Computed values

* N on O's site with added H near the interface of amorphous HfO2 on amorphous InGaZn4O7, 0.5 Å into the amorphous InGaZn4O7 from interface 1: TASK (remark: one site in one model; the glass itself may hold the carrier; the passivant doesn't stay bonded at the defect; a nearby site is lower; a lower state of another sort isn't counted; includes a wider rearrangement of the stack; its depth differs with its charge; the same calculation in HSE06 missed its lab check) transition level above valence band of amorphous InGaZn4O7 (+6/+4) 0.24 eV